| Compound | Symmetry | Case | Method | Remark | Result |
|---|---|---|---|---|---|
| CSe$_{2}$ | No. 136 | at 2 GPa | LDA | - | CBM effective mass 0.69 m0 |
| Ta$_{5}$Zn$_{3}$ | No. 140 | - | PET-MAD-S 1.6 (machine-learned potential) | - | frequency of the lowest Γ-point optical mode (negative values denote imaginary frequencies) 48.40 cm⁻¹ |
| Co$_{4}$CN | No. 43 | - | PET-OMat-S (machine-learned potential) | - | formation energy 0.04 eV per atom |
| FeIrAs | No. 189 | - | GGA-PBEsol | - | density of electronic states g(E) within roughly 0.2 eV on either side of the Fermi level 0.529 states/eV per atom; spin polarisation near the Fermi level -57.62 %; highest spin moment of any atom 2.296 μ_B; MAE (positive for easy axis) 0.015 meV/atom; magneto-crystalline anisotropy energy (MAE) per volume (positive values favour an easy axis) 0.172 MJ/m³; orbital moment m$_{orb}$ of the most strongly magnetic element 0.017 μ_B |
| PtAu$_{3}$Pd$_{3}$Al | No. 15 | - | GGA-PBEsol | - | density of electronic states g(E) within roughly 0.4 eV on either side of the Fermi level 0.439 states/eV per atom; arithmetic mean of the Voigt and Reuss shear moduli 50.49 GPa; Hill Young's modulus E$_{H}$ 139.5 GPa; polycrystalline Poisson's ratio ν (Hill average) 0.382; longitudinal sound velocity v$_{l}$ (polycrystalline) 4.152 km/s; polycrystalline shear wave velocity 1.815 km/s |
| NOBr | No. 62 | - | HSE06+D3(BJ) | - | calculated bandgap 2.30 eV |
| LiVC$_{2}$O$_{6}$ | No. 148 | - | r²SCAN | - | magnetic moment 0.20 Bohr magnetons per atom |
| Ru2VO6 | P42/mnm | on the lattice of Ta2VO6 | GGA-PBEsol | - | density of electronic states g(E) within roughly 0.4 eV on either side of the Fermi level 0.785 states/eV per atom |
| Nb$_{10}$Sn$_{7}$ | No. 162 | on the lattice of Nb10Pb7 | GGA-PBEsol | - | c$_{33}$ 97.86 GPa; c$_{44}$ 55.91 GPa; polycrystalline Poisson's ratio ν (Hill average) 0.278; longitudinal sound velocity v$_{l}$ (polycrystalline) 4.329 km/s; polycrystalline shear wave velocity 2.399 km/s; elastic Debye temperature θ$_{D}$ 290.1 K |
| Rb2InH5 | P4/mmm | - | GGA-PBEsol | - | static k value 10.9 |
| WCrNi | Imma | - | PET-OMat-S (machine-learned potential) | - | frequency of the lowest Γ-point optical mode (negative values denote imaginary frequencies) 67.41 cm⁻¹ |
| MgMnTeO$_{6}$ | No. 149 | - | LDA | not the ground state | formation energy -1.99 eV per atom |
| C$_{14}$H$_{10}$In$_{2}$Cl$_{4}$O$_{4}$ | No. 2 | - | r2SCAN+D3(BJ) | - | formation energy -0.52 eV per atom |
| B1 MgTe | - | +0.5% uniaxial strain along [001] | CHGNet 0.3.0 (machine-learned potential) | - | strain energy 0.064 meV/atom; uniaxial stress (tension positive) 0.148 GPa |
| PtNb2S6 | C2/m | +2.4% biaxial strain in the (001) plane | GAM | - | density of electronic states g(E) within roughly 0.2 eV on either side of the Fermi level 0.131 states/eV per atom |
| AgCu2ZrSe4 | I-42m | - | r²SCAN | - | formation energy -0.58 eV per atom |